Simulation summary

adsorbate-free Ru(0001), Cl atom (in Cl2Si; bonded to Si, and to Ru of the surface) of reacted SiHCl3 (split into Cl2Si (on Ru), H (on Ru) and Cl (on Ru)), θ = 0.99 nm⁻²
functional: r²SCAN on r²SCAN+rVV10 geometries
remark: other products may be lower
Bader charge of Cl (ground state): -0.66 e
Bader charge of Cl (with the core hole, counting its charge): -0.08 e
adsorbate's gain of Bader electrons with the core hole (which overstates the charge transfer): 0.74

third transition state in the aqueous cleavage of the Si-O bond of Si(OH)2F-OSiH3 (a cluster model of SiO2) by acetic acid, 3 further explicit waters, etchant at 1 mol/L, associative path; at this point: Si-O breaks
functional: B3LYP-D4/C-PCM
Si-O distance (bond to the leaving group): 2.277 Å
magnitude of the imaginary frequency: 153 cm-1

gas-phase reaction SiMe3(OiPr) → SiMe3 + OiPr
functional: r²SCAN-D4//PBE0-D3(BJ)
remark: not checked against measurements
bond dissociation enthalpy at 298 K: 464.0 kJ/mol

β-Ga2O3 film (C2/m phase, (100) orientation, free-standing, 6 cation layers), indexed on a 12.2 × 3.0 × 5.8 Å cell, 2×1 cell, with 2 × (O replaced by 2 F) on each face per 35 Å² cell
functional: r²SCAN+rVV10
remark: not checked against measurements
effective coordination number in cation layer 1 (counted from the surface, mean of both faces): 4.6
effective coordination number in cation layer 2 (counted from the surface, mean of both faces): 4.9
effective coordination number in cation layer 3 (counted from the surface, mean of both faces): 4.9

As dangling bond with mixed Al/Ga/In back bonds (one of each) near the As-terminated In0.5Ga0.5As(001)/Al2O3 interface, 1.1 Å deep in In0.5Ga0.5As, interface 1, top As-terminated In0.5Ga0.5As(001)/Al2O3 interface
functional: TASK
remark: one site in one model; the same calculation in HSE06 failed its lab check on Si and SiC
transition level above valence band of In0.5Ga0.5As (+1/0): 0.44 eV
transition level above valence band of In0.5Ga0.5As (0/-1): 0.41 eV

amorphous Al2O3 with 7.2 OH per 100 Å² of surface, MoO2Cl2 adsorbed on a full inhibitor layer of 2,2,6,6-tetramethyl-3,5-heptanedione (enol) (bound by Hthd + OH* → C11H19O2* + H2O; 1.8 per nm²), less one molecule per cell,, lateral cell area: 1.11 nm²
functional: r²SCAN+rVV10
remark: not checked against measurements; one patch of a glass that a learned potential made; the slab has a lower form
molecular adsorption energy (negative if bound): -1.66 eV

gas-phase reaction Al(N(CH3)2)2(Me-amd) → AlH(N(CH3)2)(Me-amd) + CH3NCH2, Me-amd: N,N'-dimethylacetamidinate
functional: RPBE//PBE0-D3(BJ)
remark: not checked against measurements
reaction enthalpy at 298 K: 113.4 kJ/mol

PtPb4 (P4/nbm), r2SCAN structure
functional: r²SCAN + spin-orbit coupling
product ρλ of resistivity and mean free path (constant mean free path, along a): 22.8 ×10⁻¹⁶ Ω m²
product ρλ of resistivity and mean free path (constant mean free path, along c): 18.1 ×10⁻¹⁶ Ω m²
product ρλ of resistivity and mean free path (constant mean free path, from the conductivity's mean over directions): 21.0 ×10⁻¹⁶ Ω m²